First-principles data

Within HSE06, a (10-10)-oriented Co3Zn surface (space group R-3m) (4.3 Å film) is found to have a calculated bandgap energy of 0.00 eV.